DFT results

Hf(HF)NF3(ads) → HfNF3(ads) + HF(ads) on mixed-terminated (Hf/N) HfN(100)
functional: optB88-vdW//rev-vdW-DF2
remark: the same calculation in rev-vdW-DF2 missed its lab check; freeing the products takes more than this barrier; a reactant or product has no intact minimum
transition-state energy relative to the adsorbed reactant: 0.45 eV

cleavage of SiH2Cl2* into SiHCl2* and H* on the (100) face of Co/Si-terminated CoSi predosed with 1.3 iPr-amd per square nanometre, 1.56 nm² cell, iPr-amd: N,N'-diisopropylacetamidinate
functional: optB88-vdW//rev-vdW-DF2
remark: the same calculation in rev-vdW-DF2 missed its lab check on clean surfaces' barriers; it may split as it lands
transition-state energy relative to the adsorbed reactant: 0.28 eV

Ru(C2H4)Cl3(ads) → RuCl3(ads) + C2H4(ads) on mixed-terminated (Al/Ru) RuAl(110)
functional: rev-vdW-DF2
remark: this method missed its lab check
transition-state energy relative to the adsorbed reactant: 0.16 eV

reaction Ni(iPr-dad)2* → Ni(iPr-dad)* + iPr-dad* on Ni/Si-terminated NiSi(111) precovered with 0.6 iPr-dad per nm², 1.54 nm² cell, iPr-dad: 1,4-diisopropyl-1,4-diazabutadiene
functional: rev-vdW-DF2
remark: this method missed its lab check on clean surfaces' barriers; the layer rearranges into a higher form than its reference, and a lower one may exist; DFT didn't follow the whole path
transition-state energy relative to the adsorbed reactant: 0.50 eV

reaction Si2H6* → 2 SiH3* on Si-terminated C54-TiSi2(111) precovered with 10.3 CH3 per nm², periodic surface cell of 1.36 square nanometres
functional: optB88-vdW//rev-vdW-DF2
remark: the same calculation in rev-vdW-DF2 missed its lab check on clean surfaces' barriers; the surface itself rearranges; the layer rearranges into a lower form than its reference; an adsorbed state may be short-lived; the layer has a lower arrangement that the search missed; the barrier may be too high, as the path starts above the reactants' lowest state; the program warned about an electronic state; counts from the reactant's rearranged layer; the top may be too high, as its layer is in a higher form than the reactant's; may include a further rebuilding of the surface; the barrier may be too low, as DFT didn't follow the whole path
transition-state energy relative to the adsorbed reactant: 3.53 eV

the reaction CH3C(CH3)NCHCH2* → CH3C(CH3)NCHCH* + H* on Al-terminated Ni2Al3(10-11)
functional: optB88-vdW//rev-vdW-DF2
remark: the same calculation in rev-vdW-DF2 missed its lab check
transition-state energy relative to the adsorbed reactant: 1.25 eV
transition-state energy referenced to the vapour-phase reactant: -1.71 eV

N2O* → N2* + O* step on the (0001) facet of Ru precovered with 0.6 p-cymene per nm², 1.59 nm² cell, cymene: p-cymene
functional: r²SCAN+rVV10//rev-vdW-DF2
remark: the same calculation in rev-vdW-DF2 missed its lab check on clean surfaces' barriers
transition-state energy relative to the adsorbed reactant: 0.13 eV
reverse activation barrier from the separately adsorbed products: 3.13 eV

the reaction SiC(CH3)(NCH3)2* → Me-amd* + Si* on Ni(111), Me-amd: N,N'-dimethylacetamidinate
functional: RPBE//rev-vdW-DF2
remark: the saddle has no imaginary mode on a rigid slab
transition-state energy relative to the adsorbed reactant: 0.17 eV

the reaction NH2* → NH* + H* on Al-terminated NiAl(100)
functional: rev-vdW-DF2
remark: this method missed its lab check
transition-state energy relative to the adsorbed reactant: 1.30 eV

SiH3N(CH3)2* scission to SiH2N(CH3)2* + H* on Si-terminated PtSi (011) (axis convention b < a < c) precovered by 17.7 Pt nm⁻², periodic surface cell of 1.58 square nanometres
functional: rev-vdW-DF2
remark: this method missed its lab check on clean surfaces' barriers; an adsorbed state may be short-lived; it may split as it lands; the saddle has no imaginary mode on a rigid slab
transition-state energy relative to the adsorbed reactant: 0.01 eV

dissociation of adsorbed SiH2I2 into adsorbed SiHI2 and H on I-covered, Si-terminated tetragonal MoSi2(112) (5.6 I nm⁻²), periodic surface cell of 1.24 square nanometres
functional: optB88-vdW//rev-vdW-DF2
remark: the same calculation in rev-vdW-DF2 missed its lab check on clean surfaces' barriers; the surface itself rearranges; the barrier may be far too high, as the path may not begin at the reactant's lowest pose; the layer rearranges into a higher form than its reference, and a lower one may exist; the search may have missed a lower arrangement of the layer
transition-state energy relative to the adsorbed reactant: 1.60 eV

elementary step SiH3Cl* → SiH2Cl* + H* on RuSi(110) (CsCl structure, Ru/Si termination) precovered with 14.4 Si nm⁻², periodic surface cell of 0.97 square nanometres
functional: RPBE//rev-vdW-DF2
remark: the reactant is unbound in this method, so this means little
transition-state energy relative to the adsorbed reactant: 0.92 eV

decomposition of adsorbed WCl6 to adsorbed WCl5 and adsorbed Cl on silicon-terminated tetragonal WSi2(112) with 6.4 preadsorbed chlorine atoms per square nanometer, periodic surface cell of 1.24 square nanometres
functional: optB88-vdW//rev-vdW-DF2
remark: the same calculation in rev-vdW-DF2 missed its lab check on clean surfaces' barriers; the surface itself rearranges; it may split as it lands; a ligand has nearly left the adsorbed molecule; the layer has a lower arrangement that the search missed; the barrier may be too high, as the path starts above the reactants' lowest state; the layer rearranges into a higher form than its reference, and a lower one may exist; may include a further rebuilding of the surface
transition-state energy relative to the adsorbed reactant: 0.38 eV

formation of MoO(NH2)Cl3* and HCl* from MoO(HCl)(NH2)Cl3* on the Mo/N-terminated (001) facet of β-phase Mo2N
functional: r²SCAN+rVV10//rev-vdW-DF2
remark: the same calculation in rev-vdW-DF2 missed its lab check; only an estimate, as no saddle converged
transition-state energy relative to the adsorbed reactant: 0.33 eV

dissociation step *Mo(PF3)6 → *Mo(PF3)5 + *PF3 on O/Mo(110) with 6.8 O atoms per nm² already on the surface, periodic surface cell of 1.75 square nanometres
functional: optB88-vdW//rev-vdW-DF2
remark: the same calculation in rev-vdW-DF2 missed its lab check on clean surfaces' barriers
transition-state energy relative to the adsorbed reactant: 1.34 eV
transition-state energy referenced to the vapour-phase reactant: 0.46 eV

the reaction CCHCHCHCO* → CCHCHCHC* + O* on Pt(111)
functional: optB88-vdW//rev-vdW-DF2
remark: the same calculation in rev-vdW-DF2 missed its lab check
transition-state energy relative to the adsorbed reactant: 2.20 eV

reaction Rh(EtCp)(chd)* → Rh(chd)* + (EtCp)* on Rh(100), chd: 1,3-cyclohexadiene
functional: RPBE//rev-vdW-DF2
remark: the path may rise further; only an estimate, as no saddle converged; the reactant is unbound in this method, so this means little
transition-state energy relative to the adsorbed reactant: 0.23 eV

dissociation step O2(a) → 2 O(a) over Ir(111) with a Cp ligand density of 1.9 nm⁻², periodic surface cell of 1.61 square nanometres
functional: r²SCAN+rVV10//rev-vdW-DF2
remark: the same calculation in rev-vdW-DF2 missed its lab check on clean surfaces' barriers; an adsorbed state may be short-lived; the layer has a lower arrangement that the search missed
transition-state energy relative to the adsorbed reactant: 0.15 eV

the reaction CH3NH* → CH3N* + H* on Sc/Si-terminated ScSi(010) (axes c < a < b)
functional: r²SCAN+rVV10//rev-vdW-DF2
remark: the same calculation in rev-vdW-DF2 missed its lab check
transition-state energy relative to the adsorbed reactant: 1.69 eV

the reaction CoCp(CO)2* → Co(CO)2* + (Cp)* on Si-terminated CoSi2(111) precovered with 2.7 N(CH3)2 per nm², 1.49 nm² cell
functional: r²SCAN+rVV10//rev-vdW-DF2
remark: the same calculation in rev-vdW-DF2 missed its lab check on clean surfaces' barriers; a lower path may have been missed; the saddle is mainly another motion than the bond's breaking; DFT didn't follow the whole path
transition-state energy relative to the adsorbed reactant: 1.04 eV
transition-state energy referenced to the vapour-phase reactant: -0.43 eV

decomposition of chemisorbed or physisorbed SiH3F to surface-bound SiH3 and F on Si/Ti-terminated Ti5Si3(0001)
functional: r²SCAN+rVV10//rev-vdW-DF2
remark: the same calculation in rev-vdW-DF2 missed its lab check; run without spin, with rev-vdW-DF2's change with spin added; the program warned about an electronic state; it probably has a faster way to split
transition-state energy relative to the adsorbed reactant: 0.40 eV
transition-state energy referenced to the vapour-phase reactant: -2.33 eV

reaction Zr(C2H5)Cp2Cl* → ZrCp2Cl* + C2H5* on Al-terminated D023-ZrAl3(110)
functional: r²SCAN+rVV10//rev-vdW-DF2
remark: the same calculation in rev-vdW-DF2 missed its lab check
transition-state energy relative to the adsorbed reactant: 0.35 eV

the reaction RhCl(CO)2* → RhCl(CO)* + CO* on Al/Rh-terminated RhAl(110) precovered with 15.8 Al per nm², 1.01 nm² cell
functional: RPBE//rev-vdW-DF2
remark: the surface itself rearranges; a bond is so stretched that an adsorbate may be little more than its pieces; an adsorbed state may be short-lived; it may split as it lands; the barrier may be far too high, as the path may not begin at the reactant's lowest pose; the saddle has no imaginary mode on a rigid slab
transition-state energy relative to the adsorbed reactant: 0.33 eV

the reaction MoO2Cl2* → MoOCl2* + O* on Si-terminated Mo3Si(110) precovered with 5.9 I per nm², 1.35 nm² cell
functional: r²SCAN+rVV10//rev-vdW-DF2
remark: the same calculation in rev-vdW-DF2 missed its lab check on clean surfaces' barriers; the barrier may be far too high, as the path may not begin at the reactant's lowest pose; the saddle has no imaginary mode on a rigid slab; the layer rearranges into a higher form than its reference, and a lower one may exist
transition-state energy relative to the adsorbed reactant: 0.57 eV
transition-state energy referenced to the vapour-phase reactant: -0.22 eV